Stillinger-Weber (force field) run on HgZnTe2 (space group R3m) finished: bulk modulus K = 48 GPa
PBE run on V₄CN₃ (space group Pm3̄m) finished: bulk modulus K = 314 GPa
PBEsol run on In₂AlAsSb₂ (space group P3m1) finished: bulk modulus K = 49 GPa
PET-OMat-S+D3(BJ) (machine-learned potential) run on Ga₅AlSb₆ (space group Cm) finished: bulk modulus K = 49 GPa